Calculated properties

Task: estimate the r2SCAN+rVV10 result for an F atom (bonded to Si, and to Mo of the surface) of intact adsorbed SiMe3F on bare Mo(110) (coverage 0.89 per nm²) (remark: at best metastable, as a reacted form is lower).
Answer: bond length F-Si 1.65 Å, bond length F-Mo (to the surface) 2.33 Å and height above the adsorbate-free surface's top heavy atom 2.4 Å